DFT results

With r2SCAN + transition-state theory, we obtain for H interstitial in low-density amorphous InGaZnO4 (4.75 g/cm³) (168-atom model no. 8) (remark: a learned potential made the glass; not checked against measurements) a kinetic isotope effect for diffusion, D_H/D_D, at 100 °C of 2.3, a kinetic isotope effect for diffusion, D_H/D_D, at 200 °C of 1.9, a kinetic isotope effect for diffusion, D_H/D_D, at 300 °C of 1.7 and a kinetic isotope effect for diffusion, D_H/D_D, at 400 °C of 1.6.